Zn6Mg2SeSTe6 (Cm)
functional: HSE06 hybrid DFT
computed E_g: 2.22 eV

Cs2CdSnTeSe3 (Cmc21)
functional: r²SCAN+D3(BJ)-ATM
remark: doubtful: it includes the strain energy of another functional's geometry
energy relative to the ordered Cm structure: -4.679 meV atom⁻¹

Sn4CuAu4 (I-42m)
functional: HSE06 hybrid DFT
cell volume per atom: 22.1 Å³ per atom

BiNi4Ag4 (I4/mmm)
functional: HSE06 hybrid DFT
remark: doubtful
formation energy from the elements: 0.12 eV/atom

BiCa2I (R-3m), on the lattice of Sr2BiI
functional: r2SCAN meta-GGA
electron band mass: 0.20 m_0

Al3In4P5As2 (R3m)
functional: DFT (PBEsol)
electron band mass: 0.09 m_0

AlAsS2 (P2/c)
functional: r2SCAN meta-GGA
lattice constant a: 7.929 Å
lattice parameter b: 3.417 Å
length of lattice vector c: 5.928 Å
density: 3.548 g/cm^3
mean distance to the closest neighbouring atom: 2.405 Å
lattice angle β of the conventional cell: 104.6 deg

CrPdO4 (Cmmm), spins 120° spiral
functional: AM05
DOS within ~0.4 eV of E_F: 0.451 states/eV per atom
largest on-site spin moment: 1.177 μ_B